Within r²SCAN, the (103) surface of Sc5Ag3 [P4/mmm] is found to have a surface formation energy of 1.26 J/m^2.